| formula | space group | system | theory | result |
|---|---|---|---|---|
| Hg2ZnSeTe2 | Imm2, orthorhombic | - | SOGGA11 | E_form -0.33 eV atom⁻¹ |
| RbLiHgF6 | P312 | on the lattice of KLiHgF6 | HSEsol | DOS within ~0.2 eV of E_F 0.857 states/eV per atom |